ωB97M-V//ωB97X-D3(BJ) predicts that the gas-phase dissociation Ru(allyl)2⁻ → Ru(allyl) + allyl⁻ (remark: not checked against measurements) has a 0 K dissociation energy of 3.70 eV.
ωB97M-V//ωB97X-D3(BJ) predicts that the gas-phase dissociation TiMeF2⁺ → TiMeF + F⁺ (remark: not checked against measurements) has a 0 K dissociation energy of 15.40 eV.
ωB97M-V//ωB97X-D3(BJ) predicts that the gas-phase dissociation NbCl5(OH2)⁻ → NbCl4(OH2) + Cl⁻ (remark: not checked against measurements) has a 0 K dissociation energy of 2.40 eV.
ωB97M-V//ωB97X-D3(BJ) predicts that the fragmentation pathway [NbF$_2$Cl$_3$]⁺ → NbFCl$_3$ + [F]⁺ (gas phase) (remark: not checked against measurements) has a 0 K dissociation energy of 11.41 eV.
ωB97M-V//ωB97X-D3(BJ) gives the gas-phase dissociation PPhCl2⁺ → PCl2 + Ph⁺ (remark: not checked against measurements) a 0 K dissociation energy of 2.87 eV.
ωB97M-V//ωB97X-D3(BJ) gives the gas-phase dissociation Ge(OEt)4⁺ → Ge(OEt)3⁺ + OEt (remark: not checked against measurements; a structure keeps a stray imaginary mode) a 0 K dissociation energy of 1.50 eV.
ωB97M-V//ωB97X-D3(BJ) gives the reaction In(CF$_3$)$_3$⁺(g) → In(CF$_3$)$_2$(g) + CF$_3$⁺(g) (remark: not checked against measurements) a 0 K dissociation energy of 1.67 eV.
ωB97M-V//ωB97X-D3(BJ) predicts that the gas-phase dissociation In(OiPr)⁺ → In + OiPr⁺ (rearranged) (remark: not checked against measurements) has a 0 K dissociation energy of 0.82 eV.
ωB97M-V//ωB97X-D3(BJ) predicts that the gas-phase dissociation SiH(OEt)⁻ → SiH⁻ + OEt (remark: not checked against measurements; a structure keeps a stray imaginary mode) has a 0 K dissociation energy of 3.78 eV.
ωB97M-V//ωB97X-D3(BJ) predicts that loss of Br⁻ from gaseous RuO$_2$Br$_2$⁻ to give RuO$_2$Br (remark: not checked against measurements) has a 0 K dissociation energy of 2.13 eV.
ωB97M-V//ωB97X-D3(BJ) predicts that the gas-phase dissociation Mo(NtBu)Me⁺ → Mo(NtBu)⁺ + CH3 (remark: not checked against measurements) has a 0 K dissociation energy of 2.46 eV.
ωB97M-V//ωB97X-D3(BJ) gives the reaction GeH$_3$(OH)⁺(g) → GeH$_3$(g) + OH⁺(g) (remark: not checked against measurements) a 0 K dissociation energy of 6.56 eV.
ωB97M-V//ωB97X-D3(BJ) predicts that the reaction Si(CF$_3$)Cl$_3$⁺(g) → SiCl$_3$(g) + CF$_3$⁺(g) (remark: not checked against measurements) has a 0 K dissociation energy of 1.79 eV.
ωB97M-V//ωB97X-D3(BJ) predicts that the gas-phase dissociation GaH2(NHtBu)⁺ → GaH2 + NHtBu⁺ (rearranged) (remark: not checked against measurements) has a 0 K dissociation energy of 0.49 eV.
ωB97M-V//ωB97X-D3(BJ) gives the gas-phase dissociation CuCl(vtms)⁺ (rearranged) → Cu(vtms) + Cl⁺ (vtms: vinyltrimethylsilane) (remark: not checked against measurements; the double hybrid and the other functionals disagree) a 0 K dissociation energy of 9.37 eV.
ωB97M-V//ωB97X-D3(BJ) gives the gas-phase dissociation ZnH(OMe)⁻ → ZnH⁻ + OCH3 (remark: not checked against measurements; the ion is at best metastable) a 0 K dissociation energy of 2.72 eV.
ωB97M-V//ωB97X-D3(BJ) gives the gas-phase dissociation PH2(OSiMe3)⁺ → PH2⁺ + OSiMe3 (remark: not checked against measurements) a 0 K dissociation energy of 5.32 eV.
ωB97M-V//ωB97X-D3(BJ) predicts that loss of Br⁻ from gaseous SbH$_2$Br⁻ to give SbH$_2$ (remark: not checked against measurements) has a 0 K dissociation energy of 0.51 eV.
ωB97M-V//ωB97X-D3(BJ) gives the gas-phase dissociation Hf(NMe2)3(OH)⁺ → Hf(NMe2)2(OH) + NMe2⁺ (remark: not checked against measurements; a ground state's spin is unsure; the ion is taken intact, though it has a lower isomer) a 0 K dissociation energy of 5.85 eV.
ωB97M-V//ωB97X-D3(BJ) gives removal of one neutral hydrogen atom from PH$_2$(NCO)⁺ in vacuum to leave PH(NCO)⁺ (remark: not checked against measurements) a 0 K dissociation energy of 2.36 eV.
ωB97M-V//ωB97X-D3(BJ) gives the gas-phase dissociation SiCl2(OtBu)⁻ → SiCl(OtBu)⁻ + Cl (remark: not checked against measurements) a 0 K dissociation energy of 4.87 eV.
ωB97M-V//ωB97X-D3(BJ) predicts that the gas-phase dissociation Ru(CO)2(CNMe)⁻ → Ru(CO)2⁻ + CNMe (CNMe: methyl isocyanide) (remark: not checked against measurements) has a 0 K dissociation energy of 1.57 eV.
ωB97M-V//ωB97X-D3(BJ) predicts that the gas-phase dissociation FSO3H⁺ → SO2(OH) + F⁺ (parent molecule: fluorosulfonic acid) (remark: not checked against measurements) has a 0 K dissociation energy of 9.93 eV.
ωB97M-V//ωB97X-D3(BJ) gives the gas-phase dissociation ReO3Me⁻ → ReO2Me + O⁻ (remark: not checked against measurements) a 0 K dissociation energy of 6.34 eV.